| compound | theory | mean lattice thermal conductivity with one isotope of each element at 300 K by the Boltzmann equation in r2SCAN+U [W/(m K)] |
|---|---|---|
| orthorhombic yttrium cobaltite | r2SCAN+U | 10.87 |